Calculated properties

According to r²SCAN, Va(La)^0 in SrLa2RuO6 (R-3) (30-atom cell, from the pure elements) has an E_f of 7.21 eV.
At the PET-OMat-S (machine-learned potential) level, Va(Sb)^0 (site 2 of 2) in a sheet of Sb2S3 (30-atom cell, S-rich) shows an E_f of 1.51 eV.
According to GGA-PBEsol, Va(Se)^0 in PbSnSSe (P2/m) (32-atom cell, from the pure elements) has an E_f of 1.86 eV.
According to r²SCAN, Va(Br)^0 (site 2 of 2) in Tl2PdClBr3 (Amm2) (28-atom cell, from the pure elements) has an E_f of 2.09 eV.
According to PET-MAD-S 1.6 (machine-learned potential), Va(Sr)^0 in SrNiSnGe2 (I4mm) (25-atom cell, from the pure elements) has an E_f of 2.79 eV.
At the PET-OMAD-S (machine-learned potential) level, a neutral La vacancy in La2Ir4ZnGe3 (P-4m2) (30-atom cell, from the pure elements) shows an E_f of 4.25 eV.
According to r²SCAN, a neutral B-on-Zn antisite defect in ZnB₂CrO₆ (R-3, no. 148) (40-site supercell, all Δμ = 0 relative to the elemental phases) has an E_f of -0.18 eV.
According to GGA-PBEsol, a neutral Cu-on-Ta antisite in KCu2TaSe4 (Pm) (32-atom cell, from the pure elements) (remark: doubtful: it relaxed to a cell whose proportions differ from the given one's by over 8%) has an E_f of 4.22 eV.
At the HSE level, Va(Cu)^0 (14-fold site) in YCu6Ge2 (P4/mmm) (36-atom cell, from the pure elements) (remark: doubtful: it includes the strain energy of another functional's geometry) shows an E_f of 0.90 eV.
At the HSE level, Va(Al)^0 (site 2 of 3) in InAl3P2As2 (Pm) (32-atom cell, from the pure elements) (remark: doubtful: it includes the strain energy of another functional's geometry) shows an E_f of 4.38 eV.
At the mBEEF level, Ta(Mo)^0 (next to 6 Se) in Ta2Mo2Se5Te3 (P3m1) (36-atom cell, from the pure elements) (remark: doubtful: it includes the strain energy of another functional's geometry) shows an E_f of -0.68 eV.
According to optB88-vdW, Va(Al)^0 (site 3 of 7) in Al7P3As3Sb (Imm2) (28-atom cell, from the pure elements) (remark: doubtful: it includes the strain energy of another functional's geometry) has an E_f of 3.71 eV.
At the GGA-PBEsol level, Ti(Co)^0 in Ti13Co2 (P-1) (30-atom cell, Ti-rich) shows an E_f of 1.07 eV.
According to MACE-MPA-0 (machine-learned potential), In(Ga)^0 (site 3 of 3) in InGa3AlN5 (R3m) (40-atom cell, from the pure elements) has an E_f of 1.50 eV.
At the PET-OMat-S (machine-learned potential) level, a neutral Al vacancy (site 7 of 7) in Al7P6As (R3m) (56-atom cell, from the pure elements) shows an E_f of 4.80 eV.
According to r²SCAN, a neutral Rh vacancy in MgRh3Zn2O8 (R-3m) (28-atom cell, from the pure elements) has an E_f of 4.08 eV.
According to HSE, Va(Ag)^0 (site 2 of 5) in Ag12InSn3 (P4/mmm) (32-atom cell, from the pure elements) (remark: doubtful: it includes the strain energy of another functional's geometry) has an E_f of 0.65 eV.
According to HSE, Va(Au)^0 in YAuBi2 (C2/m) (32-atom cell, from the pure elements) (remark: doubtful: it includes the strain energy of another functional's geometry) has an E_f of 0.48 eV.
According to mBEEF, Va(Al)^0 (site 3 of 3) in Mg5Al9 (R-3m) (56-atom cell, Mg-rich) (remark: doubtful: it includes the strain energy of another functional's geometry) has an E_f of 0.67 eV.
According to r2SCAN+rVV10, Va(Ta)^0 (next to 1 Cr, 9 Ta and 4 W) in Ta4WCr (P4/mmm) (24-atom cell, from the pure elements) has an E_f of 4.31 eV.
At the PET-OMAD-S (machine-learned potential) level, Va(N)^0 (site 1 of 3) in Ta3W2N5 (P-6m2) (40-atom cell, from the pure elements) shows an E_f of 2.12 eV.
At the GGA-PBEsol level, a neutral Ag vacancy in ScPdAg (Cmcm) (36-atom cell, from the pure elements) shows an E_f of 1.02 eV.
According to MACE-MPA-0 (machine-learned potential), Va(Hg)^0 (site 1 of 4) in BeHg2Te3 (P3m1) (36-atom cell, from the pure elements) has an E_f of 0.23 eV.
According to SevenNet-0 (machine-learned potential), a neutral Nb vacancy (3-fold site) in Nb2VWC3 (R3m) (28-atom cell, from the pure elements) has an E_f of 2.98 eV.
According to HSE, a neutral Si vacancy (site 5 of 5) in GeSi5 (P-6m2) (48-atom cell, Si-rich) (remark: doubtful: the cell, or its vacuum, may be too small for this result) has an E_f of 2.99 eV.
According to HSE, Va(Hf)^0 (site 3 of 4) in Hf3TiC2N2 (C2/m) (48-atom cell, from the pure elements) (remark: doubtful: it includes the strain energy of another functional's geometry) has an E_f of 2.58 eV.
At the rev-vdW-DF2 level, Va(As)^0 (site 3 of 7) in InGa4Al2As7 (R3m) (42-atom cell, from the pure elements) (remark: doubtful: it includes the strain energy of another functional's geometry) shows an E_f of 3.70 eV.
According to HSE, a neutral Sb-on-In antisite (site 3 of 6) in In6P2As3Sb (P3m1) (36-atom cell, from the pure elements) (remark: doubtful: it includes the strain energy of another functional's geometry) has an E_f of 0.23 eV.
According to r²SCAN, a neutral Pt vacancy in Zr2PtGe2 (P4/mbm) (30-atom cell, from the pure elements) has an E_f of 2.48 eV.
According to r²SCAN, Zn(Pd)^0 (next to 2 Hf, 4 Pd and 6 Zn) in HfPd6Zn5 (Cmmm) (36-atom cell, from the pure elements) has an E_f of 1.51 eV.
According to optB88-vdW, Se(i)^0 in TiSn2PtSe8 (P1) (24-atom cell, from the pure elements) (remark: doubtful: it includes the strain energy of another functional's geometry) has an E_f of 1.35 eV.
At the r²SCAN level, Va(In)^0 (12-fold site) in LaRuIn5 (P4/mmm) (28-atom cell, from the pure elements) shows an E_f of 1.72 eV.